Simulation summary

compound  space group  system  functional  remark  result
alpha-Al2O3  R-3c  La on Al's site next to interstitial O, charge +1, spin 1/2, about C1 symmetry, nucleus: O with 4 Al at 1.86 to 2.02 Å, 2.34 Å from the atom with the most spin  HSE06 hybrid DFT  -  ¹⁷O A_iso -20.9 MHz; ¹⁷O dipolar hyperfine coupling T (A∥ = a_iso + 2T) -15.8 MHz; nuclear quadrupole coupling constant of ¹⁷O 1.92 MHz; η_EFG 0.40; net spin within the atom's Voronoi cell 0.089 electrons; N_s↑ − N_s↓ in the atom's PAW sphere 0.003 electrons
rutile (TiO2)  -  H–Al complex (H_i–Al_Ti), charge -1, spin 1/2, about C1 symmetry, nucleus: O with 3 Ti at 1.88 to 2.04 Å, 2.04 Å from the atom with the most spin  DD-PBE0 on HSE06 geometries  -  ¹⁷O A_iso 4.95 MHz; ¹⁷O dipolar hyperfine coupling T (A∥ = a_iso + 2T) -2.30 MHz; nuclear quadrupole coupling constant of ¹⁷O 1.24 MHz; net spin within the atom's Voronoi cell 0.013 electrons
α-quartz GeO2  -  vacancy–F complex (V_O–F_O), charge 0, spin 1/2, about C1 symmetry, nucleus: O with 2 Ge at 1.73 to 1.79 Å, 1.79 Å from the atom with the most spin  PBEsol on HSE06 geometries  this charge is never the stable one  ¹⁷O A_iso -59.4 MHz; ¹⁷O dipolar hyperfine coupling T (A∥ = a_iso + 2T) -8.70 MHz; nuclear quadrupole coupling constant of ¹⁷O -7.49 MHz; net spin within the atom's Voronoi cell 0.059 electrons
cubic Y2O3  Ia-3, no. 206  vanadium incorporated on the Y sublattice, charge -1, spin 3/2, on the Y site with 6 O at a mean 2.28 Å, about S6 symmetry, nucleus: O with 3 Y at 2.22 to 2.28 Å and 1 V at 2.27 Å, 2.27 Å from the atom with the most spin, mean of 6 alike  r2SCAN on HSE06 geometries  in a test radical the isotropic part was over 25% off the all-electron value  ¹⁷O A_iso -0.54 MHz; ¹⁷O dipolar hyperfine coupling T (A∥ = a_iso + 2T) 0.67 MHz
antiferrodistortive SrTiO3  -  Sc–Na complex (Sc_Ti–Na_Sr), charge -1, spin 1/2, about C1 symmetry, nucleus: O with 2 Ti at 2.05 to 2.07 Å, 1 Na at 2.74 Å and 2 Sr at 2.74 to 2.81 Å, with the most spin  DD-PBE0 on HSE06 geometries  this charge is never the stable one; some of the distortion may be the host's own  ¹⁷O A_iso -34.6 MHz; ¹⁷O dipolar hyperfine coupling T (A∥ = a_iso + 2T) -101 MHz; nuclear quadrupole coupling constant of ¹⁷O -11.3 MHz; net spin within the atom's Voronoi cell 0.662 electrons
hexagonal La2O3  P-3m1, no. 164  vacancy–F complex (V_O–F_O), charge -2, spin 3/2, on the O site with 6 La at a mean 2.73 Å and the O site with 4 La at a mean 2.39 Å, about Cs symmetry, nucleus: O with 4 La at 2.30 to 2.43 Å, 2.43 Å from the atom with the most spin, mean of 2 alike  PBEsol on HSE06 geometries  the ground state is unsure  ¹⁷O A_iso -0.10 MHz; ¹⁷O dipolar hyperfine coupling T (A∥ = a_iso + 2T) 0.85 MHz; nuclear quadrupole coupling constant of ¹⁷O -1.11 MHz; net spin within the atom's Voronoi cell 0.109 electrons
monoclinic Ga2O3  -  Ag incorporated on the Ga sublattice (Ag_Ga), charge -1, spin 1/2, on the Ga site with 6 O at a mean 2.00 Å, about C1 symmetry, nucleus: O with 2 Ga at 1.81 to 1.90 Å and 1 Ag at 2.15 Å, 2.15 Å from the atom with the most spin  PBEsol on HSE06 geometries  -  ¹⁷O A_iso -37.5 MHz; ¹⁷O dipolar hyperfine coupling T (A∥ = a_iso + 2T) -20.8 MHz; nuclear quadrupole coupling constant of ¹⁷O 4.74 MHz; net spin within the atom's Voronoi cell 0.130 electrons
baddeleyite-type HfO2  -  W–Al complex (W_Hf–Al_Hf), charge -1, spin 1, about C1 symmetry, nucleus: O with 2 Hf at 2.04 to 2.11 Å and 1 W at 2.08 Å, 2.08 Å from the atom with the most spin  DD-PBE0 on HSE06 geometries  -  ¹⁷O A_iso 1.89 MHz; ¹⁷O dipolar hyperfine coupling T (A∥ = a_iso + 2T) -2.96 MHz; nuclear quadrupole coupling constant of ¹⁷O -2.80 MHz; net spin within the atom's Voronoi cell 0.081 electrons
monoclinic ZrO2  -  N–C complex (N_O–C_O), charge +2, spin 1/2, on the O site with 3 Zr at a mean 2.09 Å and the O site with 3 Zr at a mean 2.09 Å, about C1 symmetry, nucleus: O with 3 Zr at 2.08 to 2.18 Å, 2.64 Å from the atom with the most spin  r2SCAN on HSE06 geometries  in a test radical the isotropic part was over 25% off the all-electron value  ¹⁷O A_iso -2.41 MHz; ¹⁷O dipolar hyperfine coupling T (A∥ = a_iso + 2T) -2.41 MHz
periclase (MgO)  -  vacancy–Sc complex (V_Mg–Sc_Mg), charge +2, spin 3/2, about C2v symmetry, nucleus: O with 5 Mg at 2.09 to 2.20 Å, 2.97 Å from the atom with the most spin, mean of 2 alike  DD-PBE0 on HSE06 geometries  -  ¹⁷O A_iso -16.9 MHz; ¹⁷O dipolar hyperfine coupling T (A∥ = a_iso + 2T) -27.4 MHz; nuclear quadrupole coupling constant of ¹⁷O -10.1 MHz; net spin within the atom's Voronoi cell 0.552 electrons
ordered Hf0.5Zr0.5O2  Pc, no. 7  Sc–Ga complex (Sc_Hf–Ga_Hf), polar orthorhombic phase, Hf and Zr in alternate (001) planes, charge -1, spin 1/2, about C1 symmetry, nucleus: O with 1 Sc at 2.05 Å, 1 Zr at 2.11 Å and 1 Hf at 2.17 Å, 2.69 Å from the atom with the most spin  DD-PBE0 on HSE06 geometries  this charge is never the stable one  ¹⁷O A_iso -12.3 MHz; ¹⁷O dipolar hyperfine coupling T (A∥ = a_iso + 2T) -11.6 MHz; nuclear quadrupole coupling constant of ¹⁷O 1.58 MHz; net spin within the atom's Voronoi cell 0.067 electrons
HfSiO4  I41/amd  B on Si's site next to Si on Hf's site, charge 0, spin 1/2, about C1 symmetry, nucleus: O with 2 Si at 1.67 to 1.86 Å and 1 Hf at 2.24 Å, 2.48 Å from the atom with the most spin  PBEsol on HSE06 geometries  a lower, rearranged state exists  ¹⁷O A_iso -11.0 MHz; ¹⁷O dipolar hyperfine coupling T (A∥ = a_iso + 2T) -7.98 MHz; nuclear quadrupole coupling constant of ¹⁷O 4.00 MHz; net spin within the atom's Voronoi cell 0.047 electrons
wurtzite ZnO  -  Ir incorporated on the Zn sublattice (Ir_Zn), charge 0, spin 3/2, about C3v symmetry, nucleus: O with 4 Zn at 1.96 to 1.98 Å, 4.94 Å from the atom with the most spin, mean of 3 alike  r2SCAN on HSE06 geometries  in a test radical the isotropic part was over 25% off the all-electron value  ¹⁷O A_iso -1.37 MHz; ¹⁷O dipolar hyperfine coupling T (A∥ = a_iso + 2T) -0.19 MHz
ZrSiO4  I41/amd  N on O's site next to P on Si's site, charge +1, spin 1/2, about Cs symmetry, nucleus: O with 1 P at 1.54 Å and 2 Zr at 2.20 to 2.42 Å, 2.43 Å from the atom with the most spin  PBEsol on HSE06 geometries  -  ¹⁷O A_iso 0.97 MHz; ¹⁷O dipolar hyperfine coupling T (A∥ = a_iso + 2T) -4.81 MHz; nuclear quadrupole coupling constant of ¹⁷O -4.77 MHz; net spin within the atom's Voronoi cell 0.028 electrons
alpha-quartz SiO2  -  Zr–Zr complex (Zr_Si–Zr_Si), charge +1, spin 1/2, about C1 symmetry, nucleus: O with 1 Si at 1.62 Å and 1 Zr at 1.93 Å, 2.47 Å from the atom with the most spin  DD-PBE0 on HSE06 geometries  -  ¹⁷O A_iso -19.3 MHz; ¹⁷O dipolar hyperfine coupling T (A∥ = a_iso + 2T) -8.45 MHz; nuclear quadrupole coupling constant of ¹⁷O -2.84 MHz; net spin within the atom's Voronoi cell 0.044 electrons